Computed values

Crystal  Space group  Case  Method  Remark  Computed VBM–CBM gap [eV]
MgZn2Se2Te  Cm  (010) surface, 8.3 Å film  HSE06  -  3.09
MgRhZn intermetallic  I4/mmm, #139  -  HSE06  -  0.00
CsRbC2O2  Cmcm, #63  -  HSE06  -  3.45
SrAgZn2In  Imm2  -  PBEsol  -  0.00
Ti2PtNiAl2 intermetallic  P-6m2, #187  (11-20) facet, film thickness 8.7 Å  HSE06  -  0.00
Ca4Au5In intermetallic  P4/mmm, #123  (110) facet, film thickness 10.1 Å  MS0  -  0.00
TaCrAlC  P63mc  (10-10) surface, 5.1 Å film  r²SCAN+SOC  -  0.00
SrCaMg2Co2Ga4  P4/mmm, #123  -  r2SCAN  -  0.00
In2GaAs2Sb  P-3m1, #164  (10-10) facet, film thickness 10.2 Å  r2SCAN  -  0.00
La2NiGa6 intermetallic  Fm-3m, #225  -  BEEF-vdW  -  0.00
La2Ni3Ge (lanthanum nickel germanide)  P-6m2, #187  (11-20) facet, film thickness 6.1 Å  HSE06  -  0.00
Hf6ReW2Pt3 intermetallic  Cmmm, #65  -  HSE06  -  0.00
FeRh4Ni intermetallic  Pm, #6  -  PBEsol+DMFT  -  0.00
In5N2PAs2  R3m, #160  -  PBEsol  -  0.00
Ca2SnTe3 (calcium tin telluride)  P-3m1, #164  (11-20) facet, film thickness 8.9 Å  HSE06  -  1.87
MnIr2Al4 intermetallic  -  (0001)-oriented slab, approximately 13 Å thick, indexed in the ordered unit cell, with Sn on the outermost Al sites  r2SCAN  -  0.00
Ti3FeCoZn intermetallic  I4/mmm, #139  -  PBEsol  -  0.00
HfS2Cl2  C2/m, #12  -  HSE06+D3(BJ)  -  2.55
V2Co2PtNi3 intermetallic  I4mm, #107  -  HSE06  -  0.00
InGa5TeSe5  Cm  -  r²SCAN+rVV10  -  1.09
Ca2PtAu intermetallic  P4/mmm, #123  (110) facet, film thickness 7.4 Å  HSE03  -  0.00
LaZr2Sn intermetallic  Cmcm, #63  (001) facet, film thickness 8.8 Å  HISS  -  0.00
LiNi2Si (lithium nickel silicide)  Fm-3m, #225  (110) facet, film thickness 3.9 Å  HSE06  -  0.00
ordered In0.5Ga0.5Se  Imm2, #44  -  r²SCAN+D3(BJ)  -  1.01
KAgC2  P4/mmm  (110) surface, 14.9 Å film  PBEsol  -  2.26
SbAsP6  R3  -  LDA  -  0.54
LaAuGaAl2 intermetallic  -  (100)-oriented slab, ~9 Å slab cut parallel to {100} of the tetragonal parent structure, with Zn occupying the outermost Al sites  HSE06  -  0.00
PdCu2 intermetallic  I4/mmm, #139  (001) facet, film thickness 4.5 Å  LDA  -  0.00
BaAuO2  P63/mmc  (11-20) surface, 10.5 Å film  r2SCAN  doubtful: a missing or small moment may come from starting with too little spin, or none  0.00
SrCaPdNiAs4  P1, #1  -  r2SCAN  -  0.00
La3Al5SnO14  P321  -  evGW0@r²SCAN  -  6.68
V3Cr5 intermetallic  P4/mmm, #123  (110) facet, film thickness 4.0 Å  HISS  -  0.00